{"formula": "α-Ga2O3 (R-3c) doped with Si on 3.12% of the Ga sites (1.3×10²¹ cm⁻³)", "case": "regularly spaced neutral dopants, constrained to the pristine r2SCAN cell, no SO coupling", "xc": "r²SCAN", "remark": "not checked against measurements", "dopant scattering potential for electrons (rms matrix element times cell volume, between states 0.70 Å⁻¹ apart and 1.31 eV from the band edge) [eV Å³]": 19}
{"formula": "heavily rhenium-doped β-Ga2O3 (C2/m) with dopants occupying 4.17% of the gallium sites (1.6×10²¹ atoms/cm³)", "case": "periodic supercell, dopant charge state q = 0, site next to 6 O, undoped r2SCAN cell parameters, site point group m, SOC not included", "xc": "LAK on r²SCAN geometries", "remark": "not checked against measurements; dopant states pin the Fermi level, so the carrier count is an estimate", "dopant scattering potential for electrons (rms matrix element times cell volume, between states 0.67 Å⁻¹ apart and 1.21 eV from the band edge) [eV Å³]": 45}
{"formula": "BAs (F-43m) with Si replacing 1.56% of the B atoms (5.7×10²⁰ cm⁻³)", "case": "regularly spaced neutral dopants, constrained to the pristine r2SCAN cell, no SO coupling", "xc": "HSE06 on r²SCAN geometries", "remark": "not checked against measurements", "dopant scattering potential for electrons (rms matrix element times cell volume, between states 0.66 Å⁻¹ apart and 0.01 eV from the band edge) [eV Å³]": 29}
{"formula": "W-doped anatase TiO2 (I41/amd) with 3.12% of the Ti sites substituted (9.1×10²⁰ cm⁻³)", "case": "regularly spaced neutral dopants, constrained to the pristine r2SCAN cell, no SO coupling", "xc": "r²SCAN", "remark": "not checked against measurements", "dopant scattering potential for electrons (rms matrix element times cell volume, between states 0.66 Å⁻¹ apart and 0.12 eV from the band edge) [eV Å³]": 41}
{"formula": "cubic SrTiO3 (Pm-3m) doped with Sb on 3.7% of the Ti sites (6.2×10²⁰ cm⁻³)", "case": "regularly spaced neutral dopants, constrained to the pristine r2SCAN cell, no SO coupling", "xc": "LAK on r²SCAN geometries", "remark": "not checked against measurements; forms that distort the whole host were lower", "dopant scattering potential for electrons (rms matrix element times cell volume, between states 0.54 Å⁻¹ apart and 0.04 eV from the band edge) [eV Å³]": 36}
{"formula": "Sc-doped GaN (P63mc, 2.78% of Ga sites substituted, 1.2×10²¹ cm⁻³)", "case": "regularly spaced neutral dopants, constrained to the pristine r2SCAN cell, no SO coupling", "xc": "r²SCAN", "remark": "not checked against measurements", "dopant scattering potential for electrons (rms matrix element times cell volume, between states 0.61 Å⁻¹ apart and 1.21 eV from the band edge) [eV Å³]": 22}
{"formula": "selenium-doped cubic BN (space group F-43m), 1.56% N-site substitution, 1.3×10²¹ cm⁻³", "case": "regularly spaced neutral dopants, constrained to the pristine r2SCAN cell, no SO coupling", "xc": "LAK on r²SCAN geometries", "remark": "not checked against measurements", "dopant scattering potential for electrons (rms matrix element times cell volume, between states 1.74 Å⁻¹ apart and 0.00 eV from the band edge) [eV Å³]": 57}
{"formula": "monoclinic β-Ga2O3 (C2/m) with 1.67% of the Ga atoms replaced by Ti (6.3×10²⁰ cm⁻³)", "case": "periodically repeated neutral dopants, site with 6 O neighbors, r2SCAN lattice constants of the pristine host, no SOC", "xc": "LAK on r²SCAN geometries", "remark": "not checked against measurements; dopant states pin the Fermi level, so the carrier count is an estimate", "dopant scattering potential for electrons (rms matrix element times cell volume, between states 0.56 Å⁻¹ apart and 0.92 eV from the band edge) [eV Å³]": 37}